[PBEsol] NbZrBa2O6 (#123): atomic volume = 14.1 Å³/atom
[HSE06@PBE] Pb2LiKCl6 (#123): calculated Eg = 2.03 eV
[HSE06@PBE] MgCdSn2O6 (R3): calculated Eg = 3.33 eV
[PET-OMat-S (machine-learned potential)] MnFeCoNi (Pmm2), -1.6% biaxial strain in the (001) plane: atomic volume = 10.4 Å³/atom